Relaxed structures from a DFT study of Mg on In's site at the In core of the 30° Shockley partial in InP (F-43m)

They can include metastable forms and reference structures, such as a clean host or a free molecule. Learned potentials proposed many of the starting structures, and made any amorphous part.

The defect in the perfect supercell (In287MgP288, charge +1), relaxed in r2SCAN:
576
Lattice="21.7031 -20.4618 0 21.7031 20.4618 0 0 0 16.707" pbc="T T T"
P 21.703 -17.906 0
In 24.113 -17.054 0
P 16.88 -14.495 0
P 24.114 -14.495 0.001
In 19.292 -13.643 0
In 26.525 -13.643 0.001
P 12.057 -11.085 0
P 19.291 -11.084 0
P 26.525 -11.085 0.001
In 14.469 -10.233 0
In 21.704 -10.233 0.001
P 14.469 -7.673 0
P 21.703 -7.674 0.001
P 28.934 -7.674 0.005
In 9.645 -6.823 0
In 16.88 -6.822 0.001
In 24.116 -6.823 0.001
P 9.646 -4.264 0
P 16.881 -4.262 0
P 24.117 -4.264 0
P 31.359 -4.273 -0.001
In 4.821 -3.412 0
In 12.056 -3.411 0
In 19.293 -3.411 0.001
In 26.532 -3.417 -0.001
P 4.823 -0.854 0
P 12.057 -0.852 0
P 19.293 -0.852 0
P 26.529 -0.856 0
P 33.76 -0.854 0.003
P 40.995 -0.856 -0.001
In 7.233 -0.001 0
In 14.468 0.001 0.001
In 21.705 -0.001 0
In 28.943 -0.008 -0.001
P 7.234 2.557 0
P 14.468 2.559 0
P 21.703 2.558 0
P 28.939 2.553 -0.001
P 36.173 2.556 -0.001
In 9.645 3.412 0.001
In 16.879 3.413 0
In 24.115 3.409 0
In 31.35 3.405 0
In 38.583 3.407 -0.001
P 9.647 5.968 0
P 16.878 5.97 -0.002
P 24.114 5.967 -0.001
P 31.349 5.966 -0.001
In 12.057 6.834 -0.001
In 19.288 6.825 0
In 26.525 6.818 0
In 33.76 6.817 0
P 26.525 9.377 -0.001
In 21.697 10.232 0
In 28.936 10.228 0
In 14.472 10.266 0.009
P 28.938 12.787 -0.001
In 16.846 13.622 0.007
In 24.111 13.639 -0.001
P 24.114 16.198 -0.001
In 21.701 20.458 0
In 20.496 -17.055 2.088
P 20.497 -14.495 2.089
P 27.732 -14.494 2.089
In 15.675 -13.644 2.089
In 22.908 -13.643 2.089
P 15.674 -11.084 2.088
P 22.908 -11.085 2.09
P 30.146 -11.082 2.087
In 10.851 -10.234 2.089
In 18.086 -10.232 2.089
In 25.321 -10.233 2.089
P 10.852 -7.674 2.088
P 18.086 -7.673 2.089
P 25.318 -7.674 2.091
P 32.56 -7.669 2.08
In 13.262 -6.822 2.089
In 20.498 -6.822 2.09
In 27.732 -6.825 2.089
In 34.99 -6.843 2.062
P 6.028 -4.264 2.088
P 13.263 -4.263 2.088
P 20.499 -4.263 2.089
P 27.735 -4.265 2.089
P 34.963 -4.272 2.08
In 8.439 -3.412 2.089
In 15.674 -3.411 2.089
In 22.912 -3.413 2.089
In 30.152 -3.422 2.08
In 37.372 -3.423 2.078
P 1.206 -0.854 2.088
P 8.44 -0.853 2.088
P 15.675 -0.852 2.088
P 22.91 -0.854 2.088
P 30.145 -0.859 2.088
P 37.377 -0.859 2.085
In 3.616 -0.001 2.088
In 10.85 -0.001 2.089
In 18.086 0 2.089
In 25.323 -0.004 2.088
In 32.556 -0.006 2.088
In 39.786 -0.006 2.086
P 3.617 2.557 2.088
P 10.851 2.557 2.089
P 18.086 2.558 2.088
P 25.321 2.556 2.088
P 32.555 2.556 2.089
P 39.789 2.555 2.087
In 6.028 3.41 2.089
In 13.261 3.413 2.089
In 20.497 3.411 2.088
In 27.733 3.406 2.088
In 34.967 3.405 2.088
P 13.262 5.97 2.087
P 20.496 5.969 2.087
P 27.732 5.965 2.088
P 34.966 5.966 2.088
In 8.441 6.823 2.088
In 15.674 6.819 2.09
In 22.907 6.821 2.088
In 30.143 6.817 2.088
P 15.675 9.372 2.089
P 22.908 9.379 2.087
P 30.143 9.376 2.088
In 10.857 10.237 2.08
In 18.08 10.233 2.089
In 25.318 10.23 2.088
P 18.092 12.79 2.088
P 25.32 12.788 2.087
In 20.497 13.639 2.089
In 27.73 13.639 2.088
P 20.497 16.198 2.086
In 22.905 17.049 2.087
P 21.703 -17.905 4.176
In 24.114 -17.053 4.177
P 16.88 -14.496 4.177
P 24.115 -14.494 4.177
In 19.291 -13.644 4.177
In 26.526 -13.642 4.177
P 12.057 -11.085 4.176
P 19.291 -11.084 4.177
P 26.527 -11.084 4.178
In 14.468 -10.233 4.177
In 21.703 -10.232 4.178
In 28.941 -10.232 4.176
P 14.468 -7.674 4.177
P 21.702 -7.674 4.178
P 28.94 -7.673 4.177
In 9.645 -6.823 4.177
In 16.88 -6.822 4.177
In 24.114 -6.823 4.179
In 31.357 -6.828 4.168
P 9.646 -4.264 4.176
P 16.881 -4.262 4.177
P 24.116 -4.264 4.177
P 31.351 -4.266 4.175
P 38.581 -4.266 4.173
In 4.821 -3.412 4.176
In 12.057 -3.411 4.177
In 19.293 -3.412 4.177
In 26.53 -3.415 4.177
In 33.766 -3.422 4.168
P 4.823 -0.853 4.176
P 12.057 -0.853 4.177
P 19.292 -0.853 4.176
P 26.527 -0.855 4.177
P 33.761 -0.858 4.175
P 40.994 -0.855 4.175
In 7.233 0 4.177
In 14.468 0 4.177
In 21.704 -0.001 4.177
In 28.94 -0.007 4.176
In 36.172 -0.009 4.174
P 7.235 2.558 4.177
P 14.468 2.559 4.177
P 21.703 2.558 4.176
P 28.938 2.554 4.176
P 36.172 2.554 4.176
In 9.645 3.412 4.177
In 16.88 3.409 4.178
In 24.115 3.409 4.177
In 31.349 3.406 4.177
In 38.583 3.406 4.176
P 9.646 5.97 4.177
P 16.881 5.965 4.178
P 24.114 5.967 4.176
P 31.349 5.966 4.176
In 12.058 6.825 4.176
In 19.29 6.821 4.177
In 26.525 6.818 4.176
In 33.76 6.817 4.177
P 12.058 9.381 4.175
P 19.292 9.378 4.176
P 26.526 9.377 4.176
In 14.471 10.232 4.175
In 21.701 10.23 4.177
In 28.936 10.229 4.176
P 14.467 12.789 4.178
P 21.706 12.788 4.177
P 28.938 12.787 4.176
In 16.878 13.635 4.173
In 24.115 13.64 4.177
P 24.114 16.198 4.176
In 19.288 17.046 4.174
In 21.701 20.459 4.176
In 20.497 -17.054 6.265
P 20.497 -14.495 6.265
P 27.732 -14.494 6.266
In 15.674 -13.645 6.265
In 22.909 -13.642 6.266
P 15.674 -11.085 6.265
P 22.909 -11.084 6.266
P 30.145 -11.082 6.266
In 10.851 -10.234 6.265
In 18.085 -10.233 6.266
In 25.322 -10.232 6.266
P 10.852 -7.674 6.265
P 18.085 -7.673 6.266
P 25.322 -7.673 6.266
P 32.554 -7.672 6.265
In 13.262 -6.822 6.266
In 20.496 -6.822 6.266
In 27.736 -6.825 6.266
In 34.968 -6.826 6.265
P 6.029 -4.264 6.264
P 13.263 -4.263 6.265
P 20.498 -4.263 6.266
P 27.734 -4.265 6.265
P 34.965 -4.265 6.264
In 8.439 -3.411 6.265
In 15.674 -3.411 6.266
In 22.911 -3.412 6.266
In 30.149 -3.418 6.265
In 37.377 -3.419 6.264
P 1.205 -0.854 6.264
P 8.44 -0.853 6.265
P 15.675 -0.852 6.266
P 22.909 -0.853 6.265
P 30.145 -0.857 6.264
P 37.377 -0.857 6.264
In 3.616 -0.001 6.265
In 10.851 0 6.266
In 18.087 -0.002 6.266
In 25.322 -0.003 6.266
In 32.558 -0.009 6.264
In 39.788 -0.005 6.264
P 3.617 2.557 6.265
P 10.851 2.559 6.266
P 18.087 2.556 6.266
P 25.32 2.556 6.265
P 32.555 2.553 6.264
P 39.789 2.555 6.264
In 6.028 3.41 6.266
In 13.262 3.412 6.266
In 20.498 3.41 6.266
In 27.732 3.406 6.265
In 34.967 3.404 6.265
P 13.262 5.97 6.266
P 20.498 5.968 6.265
P 27.732 5.966 6.265
P 34.966 5.965 6.265
In 8.441 6.822 6.266
In 15.674 6.821 6.266
In 22.908 6.82 6.266
In 30.142 6.818 6.265
P 15.674 9.378 6.265
P 22.91 9.378 6.264
P 30.143 9.377 6.265
In 10.856 10.232 6.266
In 18.084 10.231 6.265
In 25.32 10.229 6.265
P 18.087 12.789 6.264
P 25.323 12.788 6.264
In 20.496 13.639 6.265
In 27.732 13.64 6.265
P 20.496 16.198 6.264
In 22.906 17.049 6.264
P 21.703 -17.905 8.353
In 24.114 -17.053 8.354
P 16.88 -14.496 8.353
P 24.115 -14.494 8.354
In 19.291 -13.643 8.354
In 26.527 -13.641 8.355
P 12.057 -11.085 8.353
P 19.291 -11.084 8.354
P 26.527 -11.083 8.354
In 14.468 -10.233 8.354
In 21.703 -10.232 8.354
In 28.941 -10.231 8.357
P 14.468 -7.673 8.354
P 21.702 -7.673 8.353
P 28.94 -7.673 8.354
In 9.645 -6.822 8.354
In 16.88 -6.822 8.354
In 24.115 -6.823 8.354
In 31.357 -6.827 8.363
P 9.646 -4.264 8.353
P 16.881 -4.262 8.354
P 24.116 -4.264 8.354
P 31.351 -4.266 8.354
P 38.581 -4.265 8.355
In 4.822 -3.411 8.353
In 12.057 -3.411 8.354
In 19.293 -3.411 8.355
In 26.53 -3.414 8.355
In 33.766 -3.421 8.361
P 4.823 -0.853 8.353
P 12.057 -0.852 8.354
P 19.293 -0.853 8.355
P 26.527 -0.855 8.353
P 33.761 -0.858 8.353
P 40.994 -0.855 8.353
In 7.233 0 8.354
In 14.468 0 8.354
In 21.705 -0.001 8.355
In 28.94 -0.007 8.354
In 36.172 -0.008 8.355
P 7.235 2.558 8.354
P 14.468 2.559 8.354
P 21.703 2.558 8.354
P 28.938 2.554 8.353
P 36.172 2.554 8.353
In 9.645 3.412 8.354
In 16.88 3.409 8.354
In 24.115 3.409 8.354
In 31.349 3.406 8.352
In 38.583 3.406 8.354
P 9.646 5.97 8.355
P 16.881 5.966 8.353
P 24.114 5.967 8.354
P 31.349 5.966 8.353
In 12.058 6.825 8.356
In 19.29 6.821 8.354
In 26.525 6.818 8.354
In 33.76 6.817 8.353
P 12.058 9.382 8.357
P 19.292 9.378 8.353
P 26.526 9.377 8.353
In 14.471 10.232 8.357
In 21.701 10.231 8.353
In 28.936 10.229 8.354
P 14.467 12.79 8.35
P 21.707 12.789 8.351
P 28.938 12.788 8.353
In 16.878 13.635 8.356
In 24.115 13.64 8.352
P 24.115 16.199 8.353
In 19.288 17.046 8.354
In 21.701 20.459 8.353
In 20.497 -17.055 10.442
P 20.497 -14.495 10.442
P 27.733 -14.494 10.443
In 15.675 -13.644 10.442
In 22.909 -13.643 10.443
P 15.675 -11.084 10.442
P 22.908 -11.084 10.442
P 30.146 -11.081 10.445
In 10.851 -10.234 10.442
In 18.086 -10.232 10.442
In 25.321 -10.233 10.443
P 10.852 -7.674 10.442
P 18.086 -7.673 10.442
P 25.318 -7.674 10.441
P 32.56 -7.668 10.45
In 13.263 -6.822 10.442
In 20.498 -6.822 10.443
In 27.732 -6.825 10.443
P 6.029 -4.264 10.441
P 13.263 -4.263 10.442
P 20.499 -4.263 10.442
P 27.735 -4.265 10.442
P 34.963 -4.271 10.448
In 8.439 -3.412 10.442
In 15.675 -3.41 10.443
In 22.912 -3.412 10.443
P 1.206 -0.853 10.441
P 8.44 -0.853 10.442
P 15.675 -0.851 10.442
P 22.91 -0.853 10.442
P 30.145 -0.858 10.441
P 37.377 -0.858 10.443
In 3.616 -0.001 10.442
In 10.851 0 10.442
In 18.086 0 10.443
In 25.323 -0.004 10.444
In 32.556 -0.005 10.441
In 39.786 -0.006 10.443
P 3.618 2.557 10.442
P 10.851 2.558 10.442
P 18.086 2.559 10.443
P 25.321 2.556 10.442
P 32.555 2.556 10.44
P 39.789 2.555 10.441
In 6.028 3.41 10.443
In 13.261 3.413 10.443
In 20.497 3.411 10.443
In 27.733 3.406 10.442
In 34.967 3.406 10.441
P 13.262 5.97 10.445
P 20.496 5.969 10.443
P 27.732 5.965 10.442
P 34.967 5.967 10.441
In 8.441 6.824 10.445
In 15.674 6.82 10.442
In 22.907 6.821 10.443
In 30.143 6.817 10.442
P 15.675 9.373 10.442
P 22.908 9.379 10.442
P 30.143 9.377 10.442
In 18.08 10.233 10.442
In 25.318 10.23 10.442
P 18.092 12.79 10.441
P 25.32 12.788 10.442
In 20.497 13.639 10.44
In 27.73 13.64 10.442
P 20.497 16.199 10.442
In 22.906 17.05 10.442
In 34.99 -6.841 10.468
In 30.152 -3.421 10.451
In 37.372 -3.423 10.451
In 10.857 10.237 10.452
P 21.703 -17.906 12.53
In 24.114 -17.054 12.53
P 16.881 -14.494 12.53
P 24.114 -14.495 12.53
In 19.292 -13.643 12.53
In 26.525 -13.643 12.531
P 12.058 -11.085 12.53
P 19.291 -11.084 12.53
P 26.525 -11.085 12.531
In 14.469 -10.233 12.531
In 21.704 -10.232 12.531
In 28.939 -10.231 12.535
P 14.469 -7.673 12.53
P 21.703 -7.674 12.531
P 28.934 -7.674 12.526
In 9.645 -6.822 12.53
In 16.88 -6.822 12.531
In 24.116 -6.823 12.532
P 9.646 -4.263 12.53
P 16.881 -4.262 12.53
P 24.117 -4.264 12.531
P 31.359 -4.272 12.53
P 38.58 -4.27 12.536
In 4.821 -3.412 12.53
In 12.057 -3.411 12.531
In 19.293 -3.411 12.531
In 26.532 -3.416 12.533
P 4.823 -0.853 12.53
P 12.057 -0.852 12.53
P 19.293 -0.852 12.531
P 26.529 -0.856 12.53
P 33.76 -0.853 12.525
P 40.995 -0.856 12.529
In 7.233 -0.001 12.53
In 14.468 0.001 12.531
In 21.705 -0.001 12.531
In 28.943 -0.008 12.532
In 36.17 -0.007 12.533
P 7.234 2.557 12.53
P 14.468 2.56 12.531
P 21.703 2.558 12.531
P 28.939 2.554 12.53
P 36.173 2.557 12.529
In 9.645 3.412 12.531
In 16.879 3.413 12.532
In 24.115 3.409 12.531
In 31.35 3.405 12.53
In 38.583 3.407 12.53
P 9.647 5.969 12.531
P 16.878 5.97 12.533
P 24.114 5.967 12.53
P 31.349 5.966 12.53
In 12.057 6.834 12.533
In 19.288 6.825 12.531
In 26.525 6.818 12.53
In 33.76 6.817 12.53
P 12.061 9.386 12.539
P 19.288 9.382 12.531
P 26.526 9.377 12.53
In 21.697 10.232 12.53
In 28.936 10.229 12.53
In 14.471 10.266 12.524
P 21.702 12.79 12.531
P 28.938 12.788 12.53
In 16.847 13.623 12.522
In 24.111 13.64 12.53
P 24.114 16.198 12.53
In 19.28 17.044 12.531
In 21.701 20.458 12.53
In 31.359 -6.842 12.563
In 33.78 -3.421 12.561
P 14.456 12.799 12.554
In 20.498 -17.053 14.619
P 20.498 -14.494 14.619
P 27.729 -14.498 14.619
In 15.675 -13.644 14.619
In 22.909 -13.643 14.619
P 15.675 -11.084 14.619
P 22.908 -11.084 14.619
P 30.141 -11.092 14.62
In 10.851 -10.234 14.619
In 18.086 -10.232 14.619
In 25.321 -10.233 14.62
In 32.543 -10.196 14.62
P 10.852 -7.674 14.618
P 18.086 -7.673 14.619
P 25.32 -7.674 14.619
P 32.583 -7.664 14.618
In 13.263 -6.822 14.619
In 20.498 -6.822 14.62
In 27.737 -6.828 14.62
Mg 34.966 -6.827 14.619
P 6.029 -4.264 14.618
P 13.263 -4.263 14.619
P 20.499 -4.263 14.619
P 27.738 -4.267 14.619
P 34.967 -4.295 14.617
In 8.439 -3.412 14.619
In 15.675 -3.411 14.619
In 22.912 -3.413 14.62
In 30.157 -3.425 14.619
In 37.341 -3.42 14.618
P 1.205 -0.855 14.618
P 8.44 -0.853 14.619
P 15.675 -0.852 14.619
P 22.911 -0.853 14.619
P 30.148 -0.86 14.618
P 37.383 -0.852 14.617
In 3.615 -0.003 14.619
In 10.851 0 14.619
In 18.086 0 14.62
In 25.324 -0.004 14.619
In 32.56 -0.008 14.618
In 39.789 -0.003 14.618
P 3.616 2.555 14.619
P 10.851 2.558 14.619
P 18.086 2.558 14.619
P 25.321 2.556 14.618
P 32.556 2.555 14.618
P 39.791 2.558 14.618
In 6.026 3.407 14.619
In 13.261 3.415 14.62
In 20.497 3.412 14.619
In 27.733 3.406 14.619
In 34.967 3.405 14.618
P 13.262 5.971 14.619
P 20.496 5.97 14.619
P 27.732 5.966 14.618
P 34.967 5.967 14.618
In 8.437 6.818 14.62
In 15.67 6.834 14.62
In 22.906 6.821 14.619
In 30.143 6.817 14.619
P 15.665 9.386 14.619
P 22.907 9.379 14.618
P 30.143 9.377 14.618
In 18.072 10.239 14.619
In 25.317 10.23 14.618
P 18.077 12.795 14.617
P 25.32 12.788 14.618
In 20.483 13.638 14.618
In 27.73 13.639 14.618
P 20.495 16.198 14.617
In 22.904 17.048 14.618
In 28.938 -10.231 16.705
In 31.359 -6.843 16.675
P 38.579 -4.27 16.698
In 33.779 -3.422 16.676
In 36.17 -0.007 16.703
P 12.061 9.386 16.7
P 19.287 9.381 16.705
P 14.456 12.799 16.681
P 21.702 12.79 16.704
In 19.279 17.043 16.705
